How well do first-principles methods describe CaSiF6·2H2O (P21/c)?

Formation energy. Calculations give -2.615 eV/atom with DFT-r2SCAN. Measurements give -3393 kJ/mol for CaSiF6(H2O)2, or -2.512 eV/atom (formation enthalpy, monoclinic, 298.15 K).